Calculated properties

[DFT-r2SCAN] Lu2IrPt [Fm-3m]: volume per atom = 19.1 Å^3/atom
[optB86b-vdW] HgTl2F2 [I4/mmm, tetragonal]: volume per atom = 23.4 Å^3/atom